Formula	Symmetry	Case	Theory	Remark	Result
amorphous Mo48Si12O40	-	melt-quenched	r2SCAN on PBEsol geometries	its elements have begun to separate, so it may depend on the cell's size; a learned potential made the glass	approximate Mo share of the PDOS at E_F 92 %; approximate Si share of the PDOS at E_F 1 %; approximate O share of the PDOS at E_F 7 %
zinc-blende gallium phosphide	F-43m	Au(Ga), charge -1, spin 1/2, about Cs symmetry, nucleus: P with 4 Ga at 2.36 to 2.38 Å, 3.85 Å from the atom with the most spin, mean of 2 alike	HSE06	-	∫(ρ↑ − ρ↓) dV over the atom's Voronoi cell 0.032 electrons; integrated s spin density inside the atomic PAW sphere 0.002 electrons; spin-up minus spin-down p occupation in the atom's PAW sphere 0.019 electrons